{"formula": "gas-phase dissociative ionization e⁻ + Zr(NH2)(NMe2) → Zr(NH2) + NMe2⁺ + 2 e⁻", "xc": "CCSD(T)//ωB97X-D3(BJ)", "remark": "not checked against measurements; a ground state's spin is unsure; the ion is taken intact, though it has a lower isomer", "thermochemical threshold energy at 0 K [eV]": 12.74}
{"formula": "amorphous indium gallium zinc oxide with an atomic ratio of In:Ga:Zn = 1:3:6", "case": "Zn atom (bonded to 4 O; 2.39 Å from the defect) at interstitial H (charge +1; as a hydroxyl; nearest metals Zn at 2.4 Å, Ga at 2.5 Å, Zn at 2.6 Å, Zn at 2.8 Å and Zn at 2.9 Å)", "xc": "HSE06 on r2SCAN geometries", "remark": "such values missed their lab check; a learned potential made the glass", "quadrupole coupling C_Q of ⁶⁷Zn [MHz]": 30.8}